## AlAsGaSb in P3m1, no. 156
TPSSh results
theoretical band gap: 0.95 eV

## HfMgN$_4$TiZn in P2/m, no. 10, (001) in-plane biaxial strain of +2.4%, no out-of-plane cell relaxation
DFT (PBEsol) results
remark: doubtful
mean electronic relative permittivity: 11.09
long-wavelength refractive index (mean over directions): 3.330

## Fe-Co-Ni compound FeCo$_4$Ni in P3m1, no. 156
AM05 results
remark: doubtful: it includes the strain energy of another functional's geometry
formation energy: 0.05 eV per atom

## KSSeTl in Ima2, no. 46, +1.5% [010] uniaxial strain
r2SCAN meta-GGA results
static dielectric constant: 11.5

## RbSe$_4$TeTl in Cm, no. 8, in the unit cell of KTlTeSe$_4$
DFT (PBEsol) results
remark: doubtful
mean electronic relative permittivity: 15.09
long-wavelength refractive index (mean over directions): 3.885

## AsTe in I4/mmm, no. 139
PET-OMat-S (machine-learned potential) results
formation energy: 0.08 eV per atom

## Y-Ru-Au compound Y$_3$Ru$_2$Au in P4/mmm, no. 123, +1.5% [100] uniaxial strain
HSE06 hybrid DFT results
volume: 20.7 Å³ per atom

## K2SCl4 in I4/mmm
LAK results
remark: doubtful
hole mass (harmonic mean over directions): 5.571 m_e

## zinc silicide Zn$_2$Si in Immm, no. 71
r2SCAN meta-GGA results
volume: 15.0 Å³ per atom

## Ru-Cu compound Ru$_2$Cu$_3$ in I4/mmm, no. 139
r2SCAN meta-GGA results
density of states within about 0.2 eV of the Fermi level: 1.017 states/eV per atom

## cesium gold carbide CsAuC$_2$ in P4$_2$/mmc, no. 131
r2SCAN meta-GGA results
volume: 29.8 Å³ per atom

## HfTiNbSe6 in R3
rVV10 results
bulk modulus: 39 GPa

## lithium gold chloride Li$_3$AuCl$_4$ in R3m, no. 160
AM05 results
theoretical band gap: 1.62 eV

## hafnium tungsten titanium nitride HfWTiN$_3$ in P$\bar{3}$m1, no. 164
r²SCAN+D3(BJ) results
volume: 10.3 Å³ per atom

## Ni-Au-In compound NiAu$_3$In$_8$ in Pm$\bar{3}$m, no. 221
vdW-DF-cx results
formation energy: -0.12 eV per atom

## Mg3BeS2Se2 in R3m
MN15-L results
theoretical band gap: 3.19 eV

## lanthanum gallium selenide LaGaSe$_2$ in P2$_1$, no. 4, (001) in-plane biaxial strain of +3%, no out-of-plane cell relaxation
MACE-MPA-0 (machine-learned potential) results
energy relative to the unstrained cell: 16.99 meV/atom
mean in-plane stress, positive in tension: 3.288 GPa

## Ta-Al-Sn compound Ta$_2$Al$_3$Sn in Fmmm, no. 69
PET-MAD-S 1.6 (machine-learned potential) results
formation energy: 0.04 eV per atom

## magnesium zinc oxide MgZnO$_2$ in P$\bar{4}$m2, no. 115
DFT (PBEsol) results
volume: 11.9 Å³ per atom

## mercury lead zinc telluride HgPb$_2$ZnTe$_4$ in C2/m, no. 12
r2SCAN meta-GGA results
remark: without LO-TO splitting
highest zone-center phonon frequency: 139 cm⁻¹

## Hf3Pd3Cu2AuIn3 in Imm2
r²SCAN+SOC results
volume: 17.3 Å³ per atom

## barium lead fluoride BaPb$_2$F$_6$ in Immm, no. 71, P = 10 GPa
AM05 results
theoretical band gap: 4.41 eV

## In3Al2SbSe6 in C2/m
HSE12s results
theoretical smallest direct gap: 0.552 eV

## AgPbBr3 in Pm
DFT (PBEsol) results
formation energy: -0.74 eV per atom

## rock salt strontium oxide in Fm$\bar{3}$m, no. 225
HSE06 hybrid DFT results
theoretical smallest direct gap: 4.880 eV
measured: smallest direct gap 5.79 eV (NaCl structure, 2 K, at X)

## CLi$_2$S$_3$ in P2$_1$/m, no. 11
HSE06+D3(BJ) results
formation energy: -0.62 eV per atom

## GePbS$_6$Se$_2$Zr$_2$ in Cm, no. 8
PET-OMat-S+D3(BJ) (machine-learned potential) results
volume: 22.8 Å³ per atom

## Y-Pt-Au-Ag compound YPtAuAg in I$\bar{4}$m2, no. 119, +0.5% [001] uniaxial strain
HSE06 hybrid DFT results
density of states within about 0.2 eV of the Fermi level: 0.309 states/eV per atom
mean Fermi velocity: 6.812 10⁵ m/s
energy relative to the unstrained cell: 0.186 meV/atom
uniaxial stress, positive in tension: 0.667 GPa

## indium aluminum gallium selenide In$_2$AlGaSe$_4$ in P1, no. 1, under biaxial strain of -0.8% in the (001) plane
r2SCAN meta-GGA results
volume: 27.7 Å³ per atom

## V6Nb in R-3
MACE-MPA-0 (machine-learned potential) results
elastic constant C44: 53.01 GPa
Poisson's ratio (Hill average): 0.432
longitudinal speed of sound in a polycrystal: 5.382 km/s
transverse speed of sound in a polycrystal: 1.867 km/s
elastic Debye temperature: 261.7 K

## calcium arsenide (Ca$_3$As$_2$) in P$\bar{3}$m1, no. 164
DFT (PBEsol) results
volume: 27.1 Å³ per atom

## CsTaO3 in Cmmm
DFT (PBEsol) results
formation energy: -2.54 eV per atom